DFT results

| Crystal | System | Functional | Remark | Binding energy offset of the zirconium 3d5/2 photoemission peak from the substrate's own peak [eV] |
|---|---|---|---|---|
| hydroxylated monoclinic ZrO2 (001) facet with 7.5 μ-OH groups per nm² | Zr atom (in C9H24N3Zr; bonded to 3 N, and to 3 O of the surface) of the adsorbed product of the step O-H* + Zr(NEtMe)4 → O-Zr(NEtMe)3* + HNEtMe, coverage 0.93 per nm² | HSE06 ΔSCF on r²SCAN+rVV10 geometries | its lab check passed, but had no case like this; the product may have lower forms; less sure for a transition metal in a compound | -0.98 |